| formula | system | method | remark | threshold recoil energy (at which the Si leaves as SiFO) [eV] |
|---|---|---|---|---|
| reconstructed amorphous SiO₂ with F | recoil ejection of SiF from the surface, COM kick to SiF along the outward normal, 3 Si-O bonds to slab, group's Si at depth 1.22 Å from topmost atom, A_cell = 1.45 nm², T = 0 K | r²SCAN molecular dynamics | not checked against measurements; a learned potential made the glass; the threshold for a recoil of one of its atoms alone could be quite different | 22.5 |